Computed values

With ωB97X-D3(BJ), we obtain for the activated complex in the gas-phase protolytic reaction between B(CH3)3 and HCl that yields BCl(CH3)2 and CH4 (on the singlet surface) a B···C separation in the bond undergoing cleavage of 1.73 Å, a MBO of the breaking B–C bond of 0.81, a H···Cl separation in the bond undergoing cleavage of 1.54 Å, a MBO of the breaking H–Cl bond of 0.48, a B-Cl distance (forming bond) of 2.23 Å and a B–Cl Mayer bond order (forming bond) of 0.56.

Calculations on the product complex (PC) for the ligand exchange Pt(CH3)2(CO)2(g) + BH3(g) → PtH(CH3)(CO)2(g) + BH2CH3(g) (S = 0) with ωB97X-D3(BJ) yield a separation of the boron and carbon atoms between which the reaction forms a bond of 1.60 Å and a B-C Mayer bond order (bond formed by the reaction) of 1.15.

With ωB97X-D3(BJ), we obtain for gaseous BMe(OH)⁺ (singlet, cation of: hydroxo(methyl)boron) a distance between B and C of 1.498 Å, a distance between B and O of 1.239 Å and a bond angle ∠(C–B–O) of 176 degrees.

Calculations on the product complex of the gas-phase ligand exchange B(CH3)3 + AlH3 → BH(CH3)2 + AlH2(CH3) (singlet) with ωB97X-D3(BJ) yield a B-C bond length (bond that breaks during the reaction) of 3.52 Å, a B-C Mayer bond order (bond broken by the reaction) of 0.00, an Al-H bond length (bond that breaks during the reaction) of 1.73 Å, an Al-H Mayer bond order (bond broken by the reaction) of 0.46, a separation of the boron and hydrogen atoms between which the reaction forms a bond of 1.32 Å and a B-H Mayer bond order (bond formed by the reaction) of 0.48.

Calculations on the encounter complex for gas-phase conversion of SiH(CH3)3 and BH3 into SiH2(CH3)2 and BH2CH3 by ligand exchange (S = 0) with ωB97X-D3(BJ) yield a separation of the boron and carbon atoms between which the reaction forms a bond of 3.17 Å and a B-C Mayer bond order (bond formed by the reaction) of 0.00.

With ωB97X-D3(BJ), we obtain for gaseous BEtCl⁺ (singlet, cation of: chloro(ethyl)boron) a distance from the boron centre to a ligand carbon atom of 1.486 Å, a distance between B and Cl of 1.614 Å and a bond angle ∠(C–B–Cl) of 179 degrees.

Calculations on the product complex (PC) for the ligand exchange AlH(CH3)2(g) + BCl3(g) → AlH(CH3)Cl(g) + BCl2CH3(g) (S = 0) with ωB97X-D3(BJ) yield a separation of the boron and carbon atoms between which the reaction forms a bond of 1.57 Å and a B-C Mayer bond order (bond formed by the reaction) of 1.27.

Calculations on gaseous BMe2(NH3)⁺ (singlet, cation of: amminedimethylboron) with ωB97X-D3(BJ) yield a distance from the boron centre to a ligand carbon atom of 1.542 Å, a distance between B and N of 1.590 Å, a bond angle ∠(C–B–C) of 130 degrees and a bond angle ∠(C–B–N) of 115 degrees.

With ωB97X-D3(BJ), we obtain for the product complex of the gas-phase ligand exchange Mo(CH2CHCH2)Cp(CO)2 + BH3 → MoHCp(CO)2 + BH2CH2CHCH2 (S = 0) a separation of the boron and carbon atoms between which the reaction forms a bond of 1.60 Å and a B-C Mayer bond order (bond formed by the reaction) of 1.08.

Calculations on gaseous B(CF3)2⁻ (triplet, anion of: bis(trifluoromethyl)boron) with ωB97X-D3(BJ) (remark: a ground state's spin is unsure) yield a distance from the boron centre to a ligand carbon atom of 1.578 Å and a bond angle ∠(C–B–C) of 124 degrees.

Calculations on gaseous BMe(OH2) (name: aqua(methyl)boron) with ωB97X-D3(BJ) yield a distance between B and C of 1.529 Å, a distance between B and O of 3.257 Å and a bond angle ∠(C–B–O) of 171 degrees.

Calculations on gaseous BMe2Et (name: ethyldimethylborane) with ωB97X-D3(BJ) yield a distance from the boron centre to a ligand carbon atom of 1.579 Å, a smallest angle between two B–C bonds at the same B atom of 119 degrees and a maximum C-B-C angle of 121 degrees.

Calculations on gaseous BMe(NEt2)⁺ (singlet, cation of: (diethylamido)(methyl)boron) with ωB97X-D3(BJ) yield a distance from the boron centre to a ligand carbon atom of 1.505 Å, a distance between B and N of 1.322 Å and a bond angle ∠(C–B–N) of 179 degrees.

Calculations on gaseous BMe2(NMe3)⁺ (singlet, cation of: dimethyl(trimethylamine)boron) with ωB97X-D3(BJ) yield a distance from the boron centre to a ligand carbon atom of 1.551 Å, a distance between B and N of 1.576 Å, a bond angle ∠(C–B–C) of 124 degrees and a bond angle ∠(C–B–N) of 118 degrees.

Calculations on the product complex of the gas-phase ligand exchange Al(CH3)3 + BH3 → AlH(CH3)2 + BH2CH3 (singlet) with ωB97X-D3(BJ) yield a separation of the boron and carbon atoms between which the reaction forms a bond of 1.60 Å and a B-C Mayer bond order (bond formed by the reaction) of 1.18.

With PBE0-D3(BJ), we obtain for gaseous [B(CF3)3]2 (remark: a species has a lower, rearranged form) a B-L bond length (L bound through C) of 1.607 Å, a partial charge on the central B from IAO population analysis of 0.28 e, a net Bader charge on the B center of 1.97 e and a M–M distance, where M is the central atom of 4.346 Å.

With ωB97X-D3(BJ), we obtain for gaseous BMe(OEt)⁺ (singlet, cation of: ethoxo(methyl)boron) a distance from the boron centre to a ligand carbon atom of 1.509 Å, a distance between B and O of 1.221 Å and a bond angle ∠(C–B–O) of 179 degrees.

With ωB97X-D3(BJ), we obtain for gaseous B(CH2Ph)Cl2⁻ (doublet, anion of: (benzyl)dichloroborane) a distance from the boron centre to a ligand carbon atom of 1.616 Å, a distance from the boron centre to a ligand chlorine atom of 1.864 Å, a bond angle ∠(C–B–Cl) of 114 degrees and a bond angle ∠(Cl–B–Cl) of 112 degrees.

Calculations on gaseous BMe2(NMe3) (name: dimethyl(trimethylamine)boron) with ωB97X-D3(BJ) yield a distance from the boron centre to a ligand carbon atom of 1.602 Å, a distance between B and N of 1.661 Å, a bond angle ∠(C–B–C) of 118 degrees and a bond angle ∠(C–B–N) of 112 degrees.

With PBE0-D3(BJ), we obtain for gaseous BPhCl2 a B-L bond length (L bound through C) of 1.540 Å, a B-L bond length (L bound through Cl) of 1.753 Å, a partial charge on the central B from IAO population analysis of 0.20 e and a net Bader charge on the B center of 2.04 e.

Calculations on gaseous BMe(NMe2)2 with PBE0-D3(BJ) yield a B-L bond length (L bound through C) of 1.588 Å, a B-L bond length (L bound through N) of 1.428 Å, a partial charge on the central B from IAO population analysis of 0.34 e and a net Bader charge on the B center of 2.14 e.

Calculations on the product complex (PC) for the ligand exchange Co(CH2CHCH2)(CO)3(g) + BH3(g) → CoH(CO)3(g) + BH2CH2CHCH2(g) (S = 0) with ωB97X-D3(BJ) yield a separation of the boron and carbon atoms between which the reaction forms a bond of 1.61 Å and a B-C Mayer bond order (bond formed by the reaction) of 1.01.

Calculations on gaseous BMe(PH3)⁺ (doublet, rearranged, cation of: methyl(phosphine)boron) with ωB97X-D3(BJ) (remark: a structure keeps a stray imaginary mode) yield a distance between B and C of 1.530 Å and a distance between B and P of 1.950 Å.

Calculations on an intermediate in the gas-phase ligand-exchange reaction Al(C2H5)3 + BH3 → AlH(C2H5)2 + BH2CH2CH3 (S = 0, new bonds formed and old bonds not yet broken) with ωB97X-D3(BJ) yield a separation of the boron and carbon atoms between which the reaction forms a bond of 1.69 Å and a B-C Mayer bond order (bond formed by the reaction) of 0.77.

With PBE0-D3(BJ), we obtain for gaseous BMe2(OtBu) a B-L bond length (L bound through C) of 1.580 Å, a B-L bond length (L bound through O) of 1.357 Å, a partial charge on the central B from IAO population analysis of 0.47 e and a net Bader charge on the B center of 2.12 e.

Calculations on gaseous BEt2Cl⁺ (doublet, cation of: chlorodiethylborane) with ωB97X-D3(BJ) yield a distance from the boron centre to a ligand carbon atom of 1.640 Å, a distance between B and Cl of 1.677 Å, a bond angle ∠(C–B–C) of 108 degrees and a bond angle ∠(C–B–Cl) of 126 degrees.

With PBE0-D3(BJ), we obtain for gaseous BMe3(thf) (thf: tetrahydrofuran) a B-L bond length (L bound through C) of 1.603 Å, a B-L bond length (L bound through O) of 1.746 Å, a partial charge on the central B from IAO population analysis of 0.27 e and a net Bader charge on the B center of 2.00 e.

Calculations on gaseous BMeCl2 with PBE0-D3(BJ) yield a B-L bond length (L bound through C) of 1.551 Å, a B-L bond length (L bound through Cl) of 1.751 Å, a partial charge on the central B from IAO population analysis of 0.25 e and a net Bader charge on the B center of 2.04 e.

Calculations on gaseous BMe2(NEt2) with PBE0-D3(BJ) yield a B-L bond length (L bound through C) of 1.583 Å, a B-L bond length (L bound through N) of 1.403 Å, a partial charge on the central B from IAO population analysis of 0.31 e and a net Bader charge on the B center of 2.05 e.

Calculations on gaseous B(vinyl)⁺ (doublet, cation of: vinylboron) with ωB97X-D3(BJ) yield a distance from the boron centre to a ligand carbon atom of 1.461 Å.

With ωB97X-D3(BJ), we obtain for gaseous BMeBr⁺ (singlet, cation of: bromo(methyl)boron) a distance between B and C of 1.486 Å, a distance between B and Br of 1.758 Å and a bond angle ∠(Br–B–C) of 180 degrees.

Calculations on an intermediate of the gas-phase ligand exchange Al(CH3)2Cl + BH3 → AlH(CH3)Cl + BH2CH3 (singlet, with both the old and the new bonds) with ωB97X-D3(BJ) yield a separation of the boron and carbon atoms between which the reaction forms a bond of 1.70 Å and a B-C Mayer bond order (bond formed by the reaction) of 0.81.